Calculated properties

CuAl2S4, sheet, two layers, parallel, S over S
functional: PBE+D3
remark: doubtful
work function Φ: 6.58 eV

HfSe₂, 2D sheet, two layers, turned 180°, Se over Se
functional: r²SCAN
ionisation energy: 5.79 eV

MnFeCoNi2 (Pm), 1 + 1 superlattice
functional: LDA
remark: doubtful: it includes the strain energy of another functional's geometry
formation energy per atom: 0.18 eV per atom

TiSnO₄ (Cmmm, No. 65), 1 + 1 superlattice
functional: GGA-PBEsol
density ρ: 5.651 g cm⁻³
⟨d_NN⟩: 1.980 Å
length of lattice vector a: 6.633 Å
b-axis lattice constant: 6.653 Å
c-axis length: 3.071 Å
average distance d_avg from Ti to the 6 nearest atoms: 1.969 Å

CsRbAu₂Te₂ (Pmm2, No. 25), 1 + 1 superlattice
functional: GGA-PBEsol
volume: 37.1 A^3/atom

LaGe₂ (P6/mmm, No. 191)
functional: GGA-PBEsol
formation energy per atom: -0.70 eV per atom

WMoSe₂S₂ (P6̄m2, No. 187), 2 + 2 superlattice
functional: GGA-PBE
electron effective mass m*: 0.63 mₑ

ZrMoN₂ (P6̄m2, No. 187)
functional: GGA-PBE
formation energy per atom: -0.91 eV per atom